Simulation summary

Ru in Fm-3m, Ti on Ru's site at the coherent twin boundary on (111) by r²SCAN -> Bader charge of Ti (on the site nearest the fault plane) 1.46 e, distance from Ti to its nearest atom (on the site nearest the fault plane) 2.68 Å, Bader charge of Ti (far from the fault) 1.46 e, distance from Ti to its nearest atom (far from the fault) 2.705 Å, relaxation volume (far from the fault) 2.1 Å³
monoclinic ZrO2(010) between TiN(001) electrodes with 5.5 more O per nm², Ti atom (bonded to 3 O at 1.89 to 2.07 Å and 4 N at 2.16 to 2.41 Å; 0.7 Å outside the electrode's outer plane) in a stack by r²SCAN (remark: one small model of the interface) -> Bader charge of Ti (ground state) 2.15 e
Ti/1H-WS2 free-standing monolayer with one S2 double vacancy, both S atoms of a column removed (one Ti atom), relaxed adsorption geometry by r2SCAN+rVV10 -> Bader charge of Ti 1.15 e, Hirshfeld moment of Ti 0.00 μB, net spin moment 0 μB, shortest Ti-W distance 2.58 Å
clean C54-TiSi2(001), surface Ti atom (bonded to 6 Si, and to O and C of the adsorbate; 0.1 Å above the adsorbate-free surface's top heavy atom) beside intact adsorbed CO, adsorbate coverage of 0.64 per nm² by r2SCAN on r2SCAN+rVV10 geometries (remark: the thin slab distorts; the surface is metastable, as it has a lower form) -> Bader charge of Ti (ground state) 1.44 e, Bader charge of Ti (with the core hole, counting its charge) 1.04 e
a-Al2O3 (7.2 OH/nm²), Ti atom (bonded to 4 Br, and to 2 O of the surface) of intact adsorbed TiBr4, adsorbate coverage of 0.90 per nm² by r2SCAN on r2SCAN+rVV10 geometries (remark: one small patch, and a learned potential made the glass; the surface is metastable, as it has a lower form; partly dissociated, with a bond stretched by over 18%; a bond of the surface opens) -> Bader charge of Ti (ground state) 2.05 e
single Ti atom on freestanding 1T-TiS2 monolayer with two S vacancies at nearest sites on opposite faces, relaxed adsorption geometry by r2SCAN+rVV10 -> Bader charge of Ti 1.32 e, Hirshfeld moment of Ti 0.97 μB, net spin moment 4 μB, shortest Ti-S distance 2.32 Å, shortest Ti-Ti distance 2.78 Å
bare TiN(100), surface Ti atom (bonded to 5 N, and to C of the adsorbate; 0.1 Å below the adsorbate-free surface's top heavy atom) beside intact adsorbed GaEt3, coverage 0.86 per nm² by r2SCAN on r2SCAN+rVV10 geometries -> Bader charge of Ti (ground state) 1.81 e, Bader charge of Ti (with the core hole, counting its charge) 1.44 e
one Ti atom on free-standing monolayer h-BN with an isolated B vacancy, rim-substituted by 3 O atoms, relaxed adsorption geometry by r2SCAN+rVV10 -> Bader charge of Ti 1.27 e, Hirshfeld moment of Ti 1.56 μB, net spin moment 2 μB, shortest Ti-O distance 1.83 Å, shortest Ti-B distance 2.19 Å
pair of (001) TiN electrodes separated by amorphous HfO2 and amorphous SiO2 (stack enriched in O by 1.7 atoms/nm²), Ti atom (bonded to 5 N at 1.91 to 2.21 Å; 2.0 Å from the defect's centre; in the electrode's outer plane against the amorphous HfO2) at an O vacancy (2.1 Å into the amorphous HfO2 from the electrode's outer plane) in a stack by r²SCAN (remark: one small model of the interface; includes a wider rearrangement of the stack; atoms move off their sites) -> Bader charge of Ti (ground state) 1.82 e
WSi2 in No. 139, Ti-for-Si substitution by r²SCAN -> Bader charge of Ti 1.33 e, magnetic moment of Ti 0.0 μB, relaxation volume 5.6 Å³, shortest Ti-Si distance 2.60 Å, shortest Ti-W distance 2.63 Å
Nb in No. 229, titanium on a niobium site at a coherent twin boundary (CTB) on (112), after shear displacement parallel to the boundary plane, starting from the ideal structure by r²SCAN -> Bader charge of Ti (on the site nearest the fault plane) 0.92 e, distance from Ti to its nearest atom (on the site nearest the fault plane) 2.799 Å, Bader charge of Ti (far from the fault) 0.93 e, distance from Ti to its nearest atom (far from the fault) 2.868 Å, relaxation volume (far from the fault) -1.0 Å³
MoSi2 in I4/mmm, Ti migration by the vacancy mechanism, on Mo's site, paired with a vacancy of Mo by r²SCAN (remark: a structure wasn't relaxed in its final electronic state) -> Bader charge of Ti (in the lowest state) 1.18 e, magnetic moment of Ti (in the lowest state) 0.0 μB, relaxation volume (in the lowest state) -1.9 Å³, shortest Ti-Si distance (in the lowest state) 2.58 Å, shortest Ti-Mo distance (in the lowest state) 3.20 Å
monoclinic HfO2(010) between TiN(001) electrodes with 3.7 more O per nm², Ti atom (bonded to 2 O at 1.91 to 2.51 Å and 5 N at 2.11 to 2.40 Å; bonded to the added O; 0.3 Å outside the electrode's outer plane) at interstitial O (2.0 Å into the monoclinic HfO2(010) from the electrode's outer plane) in a stack by r²SCAN (remark: one small model of the interface; includes a wider rearrangement of the stack) -> Bader charge of Ti (ground state) 2.05 e
hydroxylated anatase TiO2(001) slab with 4.7 terminally bound OH per nm² of surface, surface Ti atom (bonded to 5 O, and to Cl of the adsorbate; 1.6 Å below the adsorbate-free surface's top heavy atom) beside the adsorbed product of the step O-H* + TiCl4 → O-TiCl3* + HCl, adsorbate coverage of 0.78 per nm² by r2SCAN on r2SCAN+rVV10 geometries (remark: the real surface's full reconstruction is left out; the product may have lower forms) -> Bader charge of Ti (ground state) 2.31 e, Bader charge of Ti (with the core hole, counting its charge) 2.09 e
Ti substituted at the Ta position in non-crystalline Ta2N, arithmetic mean over sites by r²SCAN (remark: a learned potential made the glass) -> Bader charge of Ti 1.41 e, Bader volume of Ti 9.8 Å³, magnetic moment of Ti 0.0 μB, distance from Ti to its nearest atom 2.04 Å
Ti single atom + V_Se(top) in free-standing 1T-PtSe2 monolayer, adatom arriving from the upper side, at its relaxed position by r2SCAN+rVV10 -> Bader charge of Ti 1.52 e, Hirshfeld moment of Ti 0.00 μB, net spin moment 0 μB, shortest Ti-Pt distance 2.41 Å
one Ti atom on free-standing graphene with a divacancy whose 4 rim atoms each carry one H, where it lands by r2SCAN+rVV10 -> Bader charge of Ti 1.53 e, Hirshfeld moment of Ti 0.07 μB, net spin moment 0 μB, shortest Ti-H distance 1.99 Å, shortest Ti-C distance 2.03 Å
W in Im-3m, Ti on W's site by r²SCAN -> Bader charge of Ti 1.28 e, magnetic moment of Ti 0.0 μB, relaxation volume -0.2 Å³, shortest Ti-W distance 2.75 Å
orthorhombic Hf0.5Zr0.5O2 capacitor with TiN(111) electrodes and an excess of 5.6 oxygen atoms per nm², Ti atom (bonded to 3 N at 1.99 to 2.09 Å, 2 O at 2.15 Å and 1 F at 2.42 Å; bonded to the added F; in the electrode's outer plane that the polarization points away from) at F on O's site (1.3 Å outside the electrode's outer plane that the polarization points away from) in a stack by r²SCAN (remark: one small model of the interface; the oxide has a head-to-head domain wall) -> Bader charge of Ti (ground state) 1.75 e
metal-insulator-metal stack (monoclinic HfO2(001), Ti3AlC(001) electrodes), Ti atom (bonded to 2 C at 2.09 to 2.10 Å and 4 Al at 2.78 to 2.99 Å; 4.1 Å into the electrode from the electrode's outer plane) in a stack by r²SCAN (remark: one small model of the interface; the stack's own moments are left out) -> Bader charge of Ti (ground state) 1.23 e
amorphous Al2O3 layer between (001)-oriented TiN electrodes, Ti atom (bonded to 6 N at 2.09 to 2.12 Å; 4.2 Å into the electrode from the electrode's outer plane) in a stack by r²SCAN (remark: one small model of the interface; the stack has a lower, rebuilt form) -> Bader charge of Ti (ground state) 1.85 e
single Ti atom on freestanding monolayer 1H-MoTe2 with a V_Mo defect, relaxed adsorption geometry by r2SCAN+rVV10 -> Bader charge of Ti 1.21 e, Hirshfeld moment of Ti 1.22 μB, net spin moment 2 μB, shortest Ti-Te distance 2.56 Å
monoclinic HfO2(-111) hydroxylated to 2.3 bridged and 2.3 terminal OH groups/nm², Ti atom (bonded to 4 Cl, and to O of the surface) of intact adsorbed TiCl4, adsorbate coverage of 0.76 per nm² by r2SCAN on r2SCAN+rVV10 geometries (remark: a bond of the surface opens) -> Bader charge of Ti (ground state) 2.10 e
titanium interstitial in amorphous MoN, starting positions at the largest voids, after relaxation, mean over sites by r²SCAN (remark: a learned potential made the glass) -> Bader charge of Ti (at rest) 1.78 e, Bader volume of Ti (at rest) 8.2 Å³, magnetic moment of Ti (at rest) 0.0 μB, distance from Ti to its nearest atom (at rest) 1.99 Å
Cu in No. 225, decohesion at a (111) layer of titanium atoms substituting for copper, titanium sheet concentration 4.52/nm², equivalent to 1 in every 4 primitive planar cells, neutral supercell, split at an interlayer distance of 2.06 Å and then relaxed, Ti on the exposed face by r²SCAN -> Bader charge of Ti 1.23 e, shortest Ti-Cu distance 2.559 Å, height of Ti above the outermost host atom 0.40 Å, magnetic moment of Ti 0.74 μB
an extra Ti atom in amorphous W36Si14N50, relaxed from the largest voids, mean over sites by r²SCAN (remark: a learned potential made the glass) -> Bader charge of Ti (at the easiest hop's saddle) 1.77 e, Bader volume of Ti (at the easiest hop's saddle) 9.9 Å³, magnetic moment of Ti (at the easiest hop's saddle) 0.0 μB, distance from Ti to its nearest atom (at the easiest hop's saddle) 1.96 Å
CoSi2 in No. 225, Ti diffusing by the vacancy mechanism, substitutional on the Co site, paired with V_Co by r²SCAN -> Bader charge of Ti (in the lowest state) 1.25 e, magnetic moment of Ti (in the lowest state) 0.0 μB, relaxation volume (in the lowest state) 5.4 Å³, shortest Ti-Si distance (in the lowest state) 2.46 Å, shortest Ti-Co distance (in the lowest state) 2.57 Å
C in No. 227, substitutional Ti on the C site at the (111) intrinsic stacking fault, q = 0 by r2SCAN (VASP) -> Bader charge of Ti (on the site nearest the fault plane) 1.6 e, shortest Ti-C distance (on the site nearest the fault plane) 1.849 Å, displacement of Ti off its site (on the site nearest the fault plane) 0.03 Å, Bader charge of Ti (far from the fault) 1.6 e, shortest Ti-C distance (far from the fault) 1.833 Å, displacement of Ti off its site (far from the fault) 0.03 Å
single Ti atom on freestanding monolayer 1H-WSe2 with a V_W defect, adatom arriving from the upper side, at its relaxed position by r2SCAN+rVV10 -> Bader charge of Ti 1.57 e, Hirshfeld moment of Ti 0.32 μB, net spin moment 2 μB, shortest Ti-Se distance 2.53 Å, shortest Ti-W distance 3.28 Å
Al3Sc in No. 221, titanium on a scandium site at a coherent twin boundary (CTB) on (111) by r²SCAN -> Bader charge of Ti (on the site nearest the fault plane) 0.97 e, distance from Ti to its nearest atom (on the site nearest the fault plane) 2.838 Å, Bader charge of Ti (far from the fault) 0.94 e, distance from Ti to its nearest atom (far from the fault) 2.846 Å, relaxation volume (far from the fault) -6.9 Å³
SiC in No. 186, substitutional Ti on the Si site at the (3,1) single Shockley stacking fault on the (0001) plane, polytype 4H, Zhdanov numbers along the outward normal of the Si face, net charge 0 by r2SCAN (VASP) -> Bader charge of Ti (on the site nearest the fault plane) 1.8 e, shortest Ti-C distance (on the site nearest the fault plane) 1.997 Å, displacement of Ti off its site (on the site nearest the fault plane) 0.00 Å, Bader charge of Ti (far from the fault) 1.8 e, shortest Ti-C distance (far from the fault) 2.000 Å, displacement of Ti off its site (far from the fault) 0.05 Å
NiAl in No. 221, Ti_Al at the (110) APB, shift vector 1/2[1-11], laterally offset from the ideal fault structure by r²SCAN -> Bader charge of Ti (on the site nearest the fault plane) 1.34 e, distance from Ti to its nearest atom (on the site nearest the fault plane) 2.463 Å, Bader charge of Ti (far from the fault) 1.40 e, distance from Ti to its nearest atom (far from the fault) 2.485 Å, relaxation volume (far from the fault) 3.5 Å³